Calculated properties

Compound	Functional	Remark	Result
Cl on O's site in amorphous Ga-Zn oxide (Ga:Zn = 1:2)	HSE06	a learned potential made the glass; not checked against measurements; some of its traps are shallow in r2SCAN, and may ionise in a larger cell	standard deviation of the ε(+1/-1) transition level across defect sites 0.25 eV
substitutional chlorine impurity (Cl_O) in an amorphous oxide of In and Zn in the atomic ratio 1:5	r²SCAN	a learned potential made the glass; not checked against measurements; some sites trap no further electrons; some of its traps are shallow in r2SCAN, and may ionise in a larger cell	standard deviation of the ε(+1/-1) transition level across defect sites 0.47 eV
substitutional nitrogen impurity (N_O) in an amorphous oxide of In and Ga in the atomic ratio 1:5	DD-PBE0	a learned potential made the glass; not checked against measurements, and a related check on crystals missed	standard deviation of the ε(+1/-1) transition level across defect sites 0.34 eV; site-to-site standard deviation of the charge transition level ε(+1/-1) relative to the VBM 0.30 eV
interstitial H in non-crystalline In-Nb oxide of metal ratio In:Nb = 5:1	HSE06 (relaxed in HSE06)	a learned potential made the glass; not checked against measurements; the RPA puts such levels lower in energy; single trapped electrons weren't searched, and may be lower in hybrids	site-to-site standard deviation of the charge transition level ε(+1/-1) with the -1 state restricted to the hydride 0.19 eV
H_O in a-InSnO (In:Sn = 1:1)	r²SCAN	a learned potential made the glass; not checked against measurements; the RPA puts such levels lower in energy; some of its traps are shallow in r2SCAN, and may ionise in a larger cell; leaves out sites that trap nothing; at some sites another trap is over 1 eV lower	standard deviation of the ε(+1/-1) transition level across defect sites 0.43 eV; standard deviation of the (+1/-1) charge transition level over sites, after any downhill hop in each charge state 0.38 eV
an O vacancy in amorphous In-Ge oxide (In:Ge = 5:1)	HSE06	a learned potential made the glass; not checked against measurements; the RPA puts such levels lower in energy; some of its traps are shallow in r2SCAN, and may ionise in a larger cell; leaves out sites that trap nothing; at some sites another trap is over 1 eV lower	standard deviation of the ε(+2/0) transition level across defect sites 0.32 eV; standard deviation of the (+2/0) charge transition level over sites, after any downhill hop in each charge state 0.39 eV; σ[ε(+2/0)] over sites, both charges kept on one site 0.34 eV
interstitial H in amorphous In-Ga-Sn oxide (In:Ga:Sn = 4:1:1)	HSE06	a learned potential made the glass; not checked against measurements; the RPA puts such levels lower in energy; some of its traps are shallow in r2SCAN, and may ionise in a larger cell	standard deviation of the ε(+1/-1) transition level across defect sites 0.31 eV; standard deviation of the (+1/-1) charge transition level over sites, after any downhill hop in each charge state 0.29 eV
H_O in a-InScO (In:Sc = 5:1)	HISS	a learned potential made the glass; not checked against measurements; some of its traps are shallow in r2SCAN, and may ionise in a larger cell; leaves out sites that trap nothing; at some sites another trap is over 1 eV lower	standard deviation of the ε(+1/-1) transition level across defect sites 0.34 eV; standard deviation of the (+1/-1) charge transition level over sites, after any downhill hop in each charge state 0.13 eV